H loss from AlH(CH3)2* to give Al(CH3)2* and H* on the Al-terminated (110) facet of Al3Ta already carrying 17.9 Ta adatoms per nm², surface cell area 1.4 nm² by RPBE//rev-vdW-DF2 (remark: this method puts whole depositions too far uphill; it may split as it lands) → reaction energy at infinite separation of the adsorbed species -0.56 eV
reaction Si3H8* → SiH3SiH2* + SiH3* on Si-terminated NbSi2(10-12) whose surface already holds 7.8 CH3O per nm², surface cell area 1.53 nm² by r2SCAN+rVV10//rev-vdW-DF2 (remark: not checked against measurements; the surface itself rearranges; an adsorbed state may be short-lived; it may split as it lands; the layer rearranges into a higher form than its reference, and a lower one may exist) → reaction energy at infinite separation of the adsorbed species 0.88 eV
loss of one H atom from adsorbed CH3N(C)CH2CH(CH3)O to the Ni(111) surface, leaving CH3N(C)CH2C(CH3)O* and H* by r2SCAN+rVV10//rev-vdW-DF2 (remark: not checked against measurements) → reaction energy at infinite separation of the adsorbed species 0.46 eV
reaction TiCpCl3* + H* → TiCpCl2* + HCl* on Si/Ti-terminated Ti5Si3(0001) by RPBE//rev-vdW-DF2 (remark: this method puts whole depositions too far uphill; the program warned about an electronic state; an adsorbate's ring lies on the surface, and has nearly left its metal) → reaction energy at infinite separation of the adsorbed species 1.54 eV
MgCl2(10-14), ligand transfer Cl* + Zn(C2H5)2 → C2H5* + ZnCl(C2H5), which hands C2H5 to a top Mg atom (originally bonded to 5 Cl), 1.56 nm² cell by RPBE//r2SCAN+rVV10 (remark: not checked against measurements; the product has a lower form) → overall reaction energy, separated reactants to separated products 1.64 eV, desorption energy (E_des) of the gas-phase product -0.05 eV
BH3* → BH2* + H* on acac-precovered Rh(111) (1.9 acac/nm²), 1.57 nm² cell, acac: acetylacetonate by optB88-vdW//rev-vdW-DF2 (remark: not checked against measurements) → reaction energy at infinite separation of the adsorbed species -0.06 eV
H2* dissociation to 2 H* on RuAl(100) (Al-terminated, 14.9 Al/nm² precoverage), surface cell area 1.07 nm² by r2SCAN+rVV10//rev-vdW-DF2 (remark: not checked against measurements; the layer is metastable) → reaction energy at infinite separation of the adsorbed species -0.52 eV
Co(0001) clean surface, reaction AlMe* → Al* + Me* (further dissociation; following AlMe3 → AlMe2* + Me* and then AlMe2* → AlMe* + Me*; the grafted Al is bonded to three Co of the surface), 0.84 nm² surface cell by RPBE//r2SCAN+rVV10 (remark: not checked against measurements) → ΔE_rxn 1.26 eV
the reaction N2O* → NO* + N* on Ru(0001) precovered with 1.9 (Cp) per nm², 1.59 nm² cell by r2SCAN+rVV10//rev-vdW-DF2 (remark: not checked against measurements) → reaction energy at infinite separation of the adsorbed species -2.08 eV
reaction HfH(cyclo[CCHCHCHCH])Cp(NH)Cl* → Hf(cyclo[CCHCHCHCH])Cp(NH)Cl* + H* on Hf/N-terminated HfN(100) by optB88-vdW//rev-vdW-DF2 (remark: this method puts whole depositions too far uphill) → reaction energy at infinite separation of the adsorbed species 0.72 eV
clean InN(10-10), reaction SiH2Cl2(g) → SiH2Cl* + Cl* (dissociative adsorption; SiH2Cl goes to the N atom and Cl to the In atom) at two bonded surface atoms (bare In and bare N), 1.61 nm² cell by HSE06-D3(BJ)//r2SCAN+rVV10 (remark: not checked against measurements) → reaction energy relative to the separated reactants -3.46 eV
decomposition of surface-bound SiBrN(CH3)2 to surface-bound N(CH3)2 and SiBr on silicon-terminated Mo5Si3(110) by RPBE//rev-vdW-DF2 (remark: not checked against measurements) → reaction energy at infinite separation of the adsorbed species -0.21 eV
clean Si(001)-2×1, reaction Bi (second layer) + Si (top layer) → Bi (top layer) + Si (second layer) (direct exchange between the top two layers; the two bonded atoms swap places directly, with no adatom or vacancy to help), 2.36 nm² cell by rev-vdW-DF2//r2SCAN+rVV10 (remark: not checked against measurements) → ΔE_rxn -1.43 eV
the reaction Al(N(CH3)2)(dmap)* → Al(N(CH3)2)* + dmap* on Al/Cu-terminated η2-CuAl(001) (axes b < c < a), dmap: 1-dimethylamino-2-propoxide by optB88-vdW//rev-vdW-DF2 (remark: this method puts whole depositions too far uphill) → reaction energy at infinite separation of the adsorbed species 0.39 eV
CH3* → CH2* + H* on the Al-terminated NiAl(100) surface by RPBE//rev-vdW-DF2 (remark: not checked against measurements) → reaction energy at infinite separation of the adsorbed species -0.08 eV
the reaction COOH* → CO2* + H* on Si-terminated ZrSi2(021) (axes c < a < b) by r2SCAN+rVV10//rev-vdW-DF2 (remark: not checked against measurements) → reaction energy at infinite separation of the adsorbed species -0.20 eV